First-principles data

[HSE06 ΔSCF on r²SCAN+rVV10 geometries] fluorinated monoclinic HfO₂(001) surface with 7.6 bridging F atoms per nm², F atom (bonded to Hf of the surface) of reacted MoF6 (split into F5Mo (on Hf and O) and F (on Hf)), coverage 0.95 × 10¹⁴ cm⁻² (remark: not checked against measurements; one of several forms of this termination; the surface is metastable, as it has a lower form; other products may be lower): core-level F 1s binding-energy shift (relative to F bonded to Mo in gaseous MoF6) = -3.33 eV